Calculated properties

| crystal | symmetry | case | functional | remark | result | expt. |
|---|---|---|---|---|---|---|
| Zn2MgO3 | P63mc, no. 186 | [1-100] axis strained uniaxially by +0.8% | PBEsol | - | length of lattice vector a 3.273 Å; c 15.46 Å; crystallographic density Dx 4.729 g cm⁻³; average nearest-neighbor distance 1.975 Å; d_min(Zn–first shell) 1.978 Å; first-shell Zn bond distance (max.) 1.987 Å | - |
| Cd2SeTe | P4/mmm | at 1.5 GPa | r2SCAN | - | length of lattice vector a 4.141 Å; c 5.866 Å; crystallographic density Dx 7.123 g cm⁻³; average nearest-neighbor distance 2.928 Å; average of the 6 shortest interatomic distances from the Cd site 2.930 Å | - |
| FeCoNi2 | F-43m | at 6 GPa | PBE | - | length of lattice vector a 5.582 Å; crystallographic density Dx 8.867 g cm⁻³; average nearest-neighbor distance 2.417 Å; d_min(Co–first shell) 2.417 Å; first-shell Co bond distance (max.) 2.417 Å; dilatation ΔV/V -2.916 % | - |
| Sn4Pd5Eu2 | Cmce, no. 64 | - | PBE+U | - | length of lattice vector a 10.69 Å; b-axis lattice constant 15.39 Å; c 6.284 Å | - |
| Zr2VC | P63/mmc | - | PBEsol | - | length of lattice vector a 3.208 Å; c 14.30 Å; crystallographic density Dx 6.394 g cm⁻³; average nearest-neighbor distance 2.439 Å | - |
| NiIrRu2Si8 | R3m, no. 160 | pressure: 10 GPa | PBE | - | length of lattice vector a 3.781 Å; c 40.81 Å; crystallographic density Dx 6.681 g cm⁻³; average nearest-neighbor distance 2.369 Å; d_min(Ir–first shell) 2.384 Å; first-shell Ir bond distance (max.) 2.500 Å | - |
| PbSiCSn | Cm, no. 8 | - | PBEsol | doubtful: the cell's symmetry or starting geometry may have kept it from a lower structure | length of lattice vector a 27.18 Å; b-axis lattice constant 3.216 Å; c 5.808 Å; crystallographic density Dx 7.343 g cm⁻³; conventional unit cell angle β 101.9 degrees | - |
| Li4TeSeO8 | Amm2, no. 38 | -3% isotropic strain within the (001) plane | PBEsol | - | length of lattice vector a 6.086 Å; b-axis lattice constant 5.664 Å; c 9.006 Å; crystallographic density Dx 3.876 g cm⁻³; average nearest-neighbor distance 1.812 Å; d_min(Se–first shell) 1.659 Å | - |
| PrMnGa3 | P4/mmm | - | PBE | - | length of lattice vector a 6.618 Å; c 6.641 Å | - |
| NiCoB | Ima2, no. 46 | -1.6% isotropic strain within the (001) plane | PBEsol | - | length of lattice vector a 4.091 Å; b-axis lattice constant 4.837 Å; c 5.000 Å; crystallographic density Dx 8.623 g cm⁻³; average nearest-neighbor distance 2.076 Å; d_min(Co–first shell) 2.095 Å | - |
| Cu3NbSe2S2 | Cmm2 | - | r2SCAN | - | length of lattice vector a 7.763 Å; b-axis lattice constant 8.012 Å; c 5.572 Å; crystallographic density Dx 4.846 g cm⁻³; average nearest-neighbor distance 2.352 Å | - |
| Al3GaS4 | I422 | at 3 GPa | PBEsol | - | length of lattice vector a 7.145 Å; c 5.755 Å; crystallographic density Dx 3.153 g cm⁻³; average nearest-neighbor distance 2.410 Å; average of the 2 shortest interatomic distances from the S site 2.254 Å | - |
| Ga4TeSeS2 | P3m1, no. 156 | [1-100] axis strained uniaxially by +2% | PBE+D3(BJ) | - | length of lattice vector a 3.828 Å; c 15.66 Å; crystallographic density Dx 4.649 g cm⁻³; average nearest-neighbor distance 2.451 Å; d_min(Se–first shell) 2.486 Å; first-shell Se bond distance (max.) 2.500 Å | - |
| PTO (PbTiO3) | Amm2, no. 38 | +1% isotropic strain within the (001) plane | PBE | - | length of lattice vector a 3.947 Å; b-axis lattice constant 5.749 Å; c 5.809 Å; crystallographic density Dx 7.636 g cm⁻³; average nearest-neighbor distance 1.986 Å; d_min(Ti–first shell) 1.833 Å | unstrained PbTiO3 (P4mm): density = 7.9 g/cm³ (single crystal) |
| Bi2Sb2Se3Te3 | Cm, no. 8 | -1.5% isotropic strain within the (001) plane | PBE+D3(BJ) | - | length of lattice vector a 19.41 Å; b-axis lattice constant 4.135 Å; c 7.367 Å; crystallographic density Dx 7.246 g cm⁻³; average nearest-neighbor distance 2.911 Å; d_min(Bi–first shell) 2.911 Å | - |
| NiIr11 | P-6m2, no. 187 | [1-100] axis strained uniaxially by +2.4% | PBE | - | length of lattice vector a 2.782 Å; c 26.27 Å; crystallographic density Dx 20.79 g cm⁻³; average nearest-neighbor distance 2.689 Å; d_min(Ir–first shell) 2.592 Å; first-shell Ir bond distance (max.) 2.782 Å | - |
| Sn2NiCo | Pmm2, no. 25 | [100] axis strained uniaxially by +2.4% | PBE | - | length of lattice vector a 3.503 Å; b-axis lattice constant 3.623 Å; c 5.290 Å; crystallographic density Dx 8.781 g cm⁻³; average nearest-neighbor distance 2.553 Å; d_min(Co–first shell) 2.555 Å | - |
| InB2As3 | Cmc21, no. 36 | pressure: 16 GPa | r2SCAN | - | length of lattice vector a 3.183 Å; b-axis lattice constant 21.33 Å; c 5.414 Å; crystallographic density Dx 6.527 g cm⁻³; average nearest-neighbor distance 2.095 Å; average of the 4 shortest interatomic distances from the In site 2.712 Å | - |
| Li3CoB3O7 | P-1 | - | PBE+U | - | length of lattice vector a 3.285 Å; b-axis lattice constant 8.759 Å; c 9.651 Å | - |
| Sn3Hf3N8 | R-3m, no. 166 | -2% isotropic strain within the (11-20) plane | PBEsol | - | length of lattice vector a 6.323 Å; c 15.26 Å; crystallographic density Dx 9.305 g cm⁻³; average nearest-neighbor distance 2.091 Å; d_min(Hf–first shell) 2.150 Å; first-shell Hf bond distance (max.) 2.168 Å | - |
| LiMg14Sn | Amm2 | - | PBEsol | - | length of lattice vector a 10.19 Å; b-axis lattice constant 6.338 Å; c 10.99 Å; crystallographic density Dx 2.180 g cm⁻³; average nearest-neighbor distance 3.122 Å | - |
| TiPBr | P3m1, no. 156 | -1.5% isotropic strain within the (0001) plane | PBE+D3(BJ) | - | length of lattice vector a 3.438 Å; c 5.921 Å; crystallographic density Dx 4.348 g cm⁻³; average nearest-neighbor distance 2.472 Å; d_min(Ti–first shell) 2.373 Å; first-shell Ti bond distance (max.) 2.668 Å | - |
| Fe3Pr2B4C2 | C2/c, no. 15 | - | PBE | - | length of lattice vector a 6.241 Å; b-axis lattice constant 10.15 Å; c 7.566 Å; conventional unit cell angle β 90.20 degrees | - |
| HfSn2GeSi2N8 | Cm, no. 8 | [001] axis strained uniaxially by +1.6% | PBEsol | - | length of lattice vector a 10.34 Å; b-axis lattice constant 6.074 Å; c 6.100 Å; crystallographic density Dx 6.983 g cm⁻³; average nearest-neighbor distance 1.906 Å; d_min(Hf–first shell) 2.087 Å | - |